tetragonal AuLaO(101) [P4/nmm, #129], 14.1 Å thin film | HSE06 | computed band-gap energy 0.8 eV
monoclinic Sb5Sc6Se(010) [C2/m, #12], 12.2 Å thin film | r2SCAN+D3(BJ)-ATM | computed band-gap energy 0.0 eV
tetragonal CuInMgTi(110) [P4mm, #99], 6.4 Å thin film | HSE06 | computed band-gap energy 0.0 eV
tetragonal CdHgS4Zn2 [I-4, #82] | DD-RSH-CAM | computed band-gap energy 2.5 eV
tetragonal LaNRh2Si2(100) [I4/mmm, #139], 6.0 Å thin film | PBEsol | computed band-gap energy 0.0 eV
orthorhombic Hg2MgTe4Zn [Fmm2, #42] | HSE06 | computed band-gap energy 1.2 eV
VSnS4 [Imma] | PBEsol | computed band-gap energy 0.0 eV
GaAl4As4Sb [C2] | HSE06 | computed band-gap energy 1.6 eV